Computed values

At the HSE06 on r²SCAN geometries level, an O atom (bonded to 1 In, 1 Ga and 2 Zn; 2.64 Å from the defect) at an O vacancy (charge +2; the missing O was bonded to 1 In and 2 Ga; nearest metals In at 2.1 Å, Ga at 2.6 Å, Ga at 2.7 Å, Ga at 2.8 Å and Zn at 3.0 Å) in amorphous form of InGaZnO₄ (remark: such values missed their lab check; a learned potential made the glass; includes a lasting rearrangement of the glass) shows a nuclear quadrupole coupling constant C_Q of ¹⁷O of 2.40 MHz.

At the HSE06 on r²SCAN geometries level, an O atom (bonded to 3 In and 1 Zn; 3.13 Å from the defect) at interstitial H (charge -1; as H on metal; nearest metals Zn at 1.7 Å, In at 2.0 Å, Ga at 2.7 Å, In at 3.2 Å and In at 3.3 Å) in amorphous In-Ga-Zn oxide (In:Ga:Zn = 2:1:1) (remark: such values missed their lab check; a learned potential made the glass; usually not the lowest form at this charge) shows a nuclear quadrupole coupling constant C_Q of ¹⁷O of 1.83 MHz.

At the HSE06 on r²SCAN geometries level, an O atom (bonded to 3 In; 3.78 Å from the defect) at an O vacancy holding one H (charge -1; as H on metal; the missing O was bonded to 4 In; nearest metals In at 2.2 Å, In at 2.2 Å, In at 2.2 Å, In at 2.3 Å and In at 3.6 Å) in amorphous In-Ga-Zn oxide (In:Ga:Zn = 10:1:1) (remark: such values missed their lab check; a learned potential made the glass; it may ionize in a larger cell; metals trap two of the electrons, and in HSE06 such forms are almost never as stable as charge +1) shows a nuclear quadrupole coupling constant C_Q of ¹⁷O of 4.54 MHz.

According to HSE06 on r²SCAN geometries, an O atom (bonded to 2 In and 1 Ga; 1.69 Å from the defect) at interstitial H (charge -1; as a hydroxyl; nearest metals Zn at 2.3 Å, Ga at 2.4 Å, Zn at 2.7 Å, In at 2.8 Å and Ga at 2.8 Å) in amorphous In-Ga-Zn oxide (In:Ga:Zn = 3:1:2) (remark: such values missed their lab check; a learned potential made the glass; it may ionize in a larger cell; metals trap two of the electrons, and in HSE06 such forms are almost never as stable as charge +1; includes a lasting rearrangement of the glass) has a nuclear quadrupole coupling constant C_Q of ¹⁷O of 4.39 MHz.